When the (110) surface plane of B2 CoTi (16.9 Å film) is calculated with GGA-PBE (remark: doubtful), the density of states within about 0.2 eV of the Fermi level is 0.838 states/eV per atom and the largest spin moment on one atom is 0.964 μB. We ran SCAN on AlNbTe₄ [P2/m] and found that its density of states within about 0.2 eV of the Fermi level is 0.326 states/eV per atom. When PtNiSi2 [Pmn21] is calculated with GGA-PBEsol, the density of states within about 0.2 eV of the Fermi level is 0.273 states/eV per atom. We ran GGA-PBE on the (010) surface plane of carborundum (SiC) [Cm] (8.4 Å film) and found that its density of states within about 0.2 eV of the Fermi level is 0.220 states/eV per atom.